Computed values

Calculations on SiH3(NMe2) adsorbed on bare tetragonal SrTiO3(001), SrO-ended (undissociated, 0.83 molecules/nm²) with r2SCAN+rVV10 (remark: the real surface's reconstruction is left out) yield a shortest bond from adsorbate N to surface Sr of 2.84 angstrom, a shortest bond from adsorbate H to surface Sr of 2.44 angstrom, a shortest bond from adsorbate Si to surface O of 1.66 angstrom, a maximum adsorption-induced Si–H bond length change of 0.103 angstrom and a maximum adsorption-induced Si–N bond length change of 0.087 angstrom.